Simulation summary

With r²SCAN, we obtain for LiSrLa3ZnSb2O12 (R3) a magnetic moment per atom of 0.00 μB/atom.

With GGA-PBEsol, we obtain for Lu2O2Te (P2_1/m) a magnetic moment per atom of 0.00 μB/atom.

Calculations on Na3Ga(HPO4)(PO4)(OH) (C2/m) with r²SCAN yield a magnetic moment per atom of 0.00 μB/atom.

Calculations on Zr5InB8Bi (P3m1) with r2SCAN+rVV10 yield a magnetic moment per atom of 0.00 μB/atom.

Calculations on PaTi30C31 (R-3) with r²SCAN yield a magnetic moment per atom of 0.00 μB/atom.

Calculations on Fe4GaGe (P-62m) with r²SCAN yield a magnetic moment per atom of 1.54 μB/atom.

Calculations on Ni3AuN (Pm-3m) with GGA-PBEsol (remark: the magnetic order is undecided) yield a magnetic moment per atom of 0.11 μB/atom.

With r²SCAN, we obtain for BiZr8Te15 (Cm) a magnetic moment per atom of 0.00 μB/atom.

Calculations on Pb2CoTaO6 (Fm-3m) with r²SCAN yield a magnetic moment per atom of 0.00 μB/atom.

Calculations on Ge3Sb2Se6 (P3m1) with r2SCAN+D4 yield a magnetic moment per atom of 0.00 μB/atom.

With r2SCAN+rVV10, we obtain for CsC7Bi3 (P-6) a magnetic moment per atom of 0.00 μB/atom.

Calculations on ZnAl4As4Te (Cmc2_1) with r²SCAN yield a magnetic moment per atom of 0.00 μB/atom.